First-principles data

Al4Sr (space group I4/mmm), Ba atom occupying a Sr lattice site (Ba_{Sr}), 1 in every 5 substituted | RPBE | density of states within about 0.4 eV of the Fermi level 0.284 states/eV per atom
Al5GaPSb4As (space group Pm) | vdW-DF-C09 (remark: doubtful: it includes the strain energy of another functional's geometry) | energy of mixing from GaAl5PAs5 and GaAl5PSb5 in the Pm structure 8.993 meV/atom